| Formula | Case | Method | Remark | Core-level C 1s binding energy (from the vacuum level of the adsorbate-free surface, calibrated to one measured line) [eV] |
|---|---|---|---|---|
| bare Si(100) in the p(2×2) buckled-dimer reconstruction | C atom (in CH3; bonded to 3 H, and to Si of the surface) of reacted AlMe2(OiPr) (split into C4H10AlO (on Si) and CH3 (on Si)), coverage 0.85 × 10¹⁴ cm⁻² | HSE06 ΔSCF on r2SCAN+rVV10 geometries | its lab check passed, but had no case like this; other products may be lower | 289.03 |
| low-cristobalite SiO2 (101) facet terminated by single silanols at 4.9/nm² | C atom (in C12H15HfO; bonded to 3 H and C; one of 2 alike) of the adsorbed product of the step O-Hf(MeCp)2(OMe)* + H2O → O-Hf(MeCp)2(OH)* + MeOH (earlier: Hf(MeCp)2Me(OMe) binds at O-H and loses Me as CH4), coverage 0.61 × 10¹⁴ cm⁻² | HSE06 ΔSCF on r2SCAN+rVV10 geometries | its lab check passed, but had no case like this; the product may have lower forms | 290.71 |
| clean monoclinic HfO2(001) surface | C atom (in C3H9Si; bonded to 3 H and Si; one of 3 alike) of reacted SiMe3Cl (split into C3H9Si (on O) and Cl (on Hf)), coverage 0.95 × 10¹⁴ cm⁻² | HSE06 ΔSCF on r2SCAN+rVV10 geometries | its lab check passed, but had no case like this; the surface is metastable, as it has a lower form; other products may be lower | 289.35 |
| hydroxylated α-Al2O3(0001) surface with 15.3 bridging OH groups per nm² | C atom (bonded to 3 H and C; one of 8 alike) of intact adsorbed Ti(OiPr)4, coverage 0.73 × 10¹⁴ cm⁻² | PBEsol ΔSCF on r2SCAN+rVV10 geometries | its lab check passed, but had no case like this | 289.40 |